Calculated properties

According to ωB97X-D3(BJ), gaseous WCl5(NCMe) (name: (acetonitrile)pentachlorotungsten) has a vibrational zero-point energy of 1.484 eV. At the ωB97X-D3(BJ) level, gaseous MnOF⁻ (sextet, anion of: fluorooxomanganese) shows a vibrational zero-point energy of 0.096 eV. At the ωB97X-D3(BJ) level, gaseous BO⁻ (singlet, anion of: boron monoxide) shows a vibrational zero-point energy of 0.109 eV and a harmonic vibrational frequency of 1758 cm⁻¹. According to ωB97X-D3(BJ), gaseous ZrCl3(NMe2)⁺ (doublet, cation of: trichloro(dimethylamido)zirconium) (remark: a structure keeps a stray imaginary mode) has a vibrational zero-point energy of 2.287 eV. According to ωB97X-D3(BJ), gaseous ZnEt2(OH2) (name: aquadiethylzinc) has a vibrational zero-point energy of 4.172 eV. According to ωB97X-D3(BJ), gaseous Mo(NtBu)2Br2 (name: dibromobis(tert-butylimido)molybdenum) has a vibrational zero-point energy of 7.008 eV. According to ωB97X-D3(BJ), gaseous CH3I (name: iodomethane) has a vibrational zero-point energy of 1.007 eV, a smallest harmonic wavenumber of 580 cm⁻¹ and a maximum harmonic vibrational wavenumber of 3224 cm⁻¹. At the ωB97X-D3(BJ) level, gaseous MoCpCl2 (name: dichloro(cyclopentadienyl)molybdenum) shows a vibrational zero-point energy of 2.386 eV. At the ωB97X-D3(BJ) level, gaseous SnF (name: tin monofluoride) shows a vibrational zero-point energy of 0.036 eV and a harmonic vibrational frequency of 585 cm⁻¹. At the ωB97X-D3(BJ) level, gaseous ScCl2Br⁺ (doublet, cation of: bromodichloroscandium) shows a vibrational zero-point energy of 0.092 eV. At the ωB97X-D3(BJ) level, gaseous NHCl2⁻ (doublet, in loosely held pieces, anion of: dichloroamine) shows a vibrational zero-point energy of 0.373 eV. At the ωB97X-D3(BJ) level, gaseous TeHEt⁻ (doublet, in loosely held pieces, anion of: ethylhydridotellurium) shows a vibrational zero-point energy of 1.775 eV. According to ωB97X-D3(BJ), gaseous SiCpF3⁺ (doublet, cation of: (cyclopentadienyl)trifluorosilane) has a vibrational zero-point energy of 2.547 eV. At the ωB97X-D3(BJ) level, gaseous YEtCl2 (name: dichloro(ethyl)yttrium) shows a vibrational zero-point energy of 1.763 eV. According to ωB97X-D3(BJ), gaseous IrCp2⁺ (singlet, cation of: bis(cyclopentadienyl)iridium) has a vibrational zero-point energy of 4.711 eV. According to ωB97X-D3(BJ), gaseous AlHMe2⁻ (doublet, anion of: hydridodimethylaluminium (DMAH)) (remark: the ion is at best metastable) has a vibrational zero-point energy of 2.064 eV. According to ωB97X-D3(BJ), gaseous Ga(allyl)⁻ (doublet, rearranged, anion of: (allyl)gallium) (remark: more diffuse functions might bind the anion more; the ion is at best metastable) has a vibrational zero-point energy of 1.849 eV. At the ωB97X-D3(BJ) level, gaseous GeCl2(NMe3)⁺ (doublet, cation of: dichloro(trimethylamine)germanium) shows a vibrational zero-point energy of 3.478 eV. According to ωB97X-D3(BJ), gaseous GaF3(C2H4)⁻ (doublet, rearranged, anion of: (ethylene)trifluorogallium) has a vibrational zero-point energy of 1.540 eV. At the ωB97X-D3(BJ) level, gaseous SiCl(OMe)3 (name: chlorotrimethoxysilane) shows a vibrational zero-point energy of 3.583 eV. At the ωB97X-D3(BJ) level, gaseous SiCl2BrI⁺ (doublet, cation of: bromodichloroiodosilane) shows a vibrational zero-point energy of 0.167 eV, a smallest harmonic wavenumber of 91 cm⁻¹ and a maximum harmonic vibrational wavenumber of 710 cm⁻¹. According to ωB97X-D3(BJ), gaseous SiH2(CF3)⁺ (singlet, rearranged, cation of: dihydrido(trifluoromethyl)silicon) has a vibrational zero-point energy of 0.851 eV, a smallest harmonic wavenumber of 37 cm⁻¹ and a maximum harmonic vibrational wavenumber of 2370 cm⁻¹. According to ωB97X-D3(BJ), gaseous MnOBr2⁻ (quintet, anion of: dibromooxomanganese) has a vibrational zero-point energy of 0.080 eV. At the ωB97X-D3(BJ) level, gaseous SiCl3(OSiMe3) (name: trichloro(trimethylsiloxy)silane) shows a vibrational zero-point energy of 3.345 eV.